r2SCAN+rVV10 run on bare TiN(100) surface, reaction MoF6 → MoF5* + F*, 1.16 nm² cell (remark: not checked against measurements; the path was followed in a higher electronic state) finished: reaction energy from the separated reactants to the adsorbed products = -7.09 eV
RPBE//rev-vdW-DF2 run on dissociation of adsorbed CH₃CH₂CH₃ into adsorbed CH₃CH₂CH₂ and H on Mo(111) (remark: not checked against measurements) finished: reaction energy at infinite separation of the adsorbed species = -0.01 eV